Calculated properties

With PBEsol, we obtain for MgPb₃S₂Se₂ in R3m, no. 160 a lowest optical phonon at the zone centre (negative if imaginary) of 40.25 cm⁻¹, a mean lattice thermal conductivity at 300 K of 0.949 W/(m K), a lattice thermal conductivity across the c axis at 300 K of 0.936 W/(m K), a lattice thermal conductivity along the c axis at 300 K of 0.975 W/(m K) and a mean lattice thermal conductivity at 300 K with a single isotope of each element of 0.950 W/(m K).

With r²SCAN+rVV10, we obtain for CaGe₃S₄ in Pm, no. 6 (biaxially strained by -1.2% in the (010) plane) an energy relative to the unstrained cell of 1.537 meV/atom and a mean in-plane stress, positive in tension of -1.013 GPa.

Calculations on CaGeI₄ in C2/m, no. 12 with rVV10 (remark: doubtful) yield a hole mass (harmonic mean over directions) of 0.958 m_e.

With PBEsol, we obtain for GaLu₃N in Pm3̄m, no. 221 a volume of 19 Å³/atom.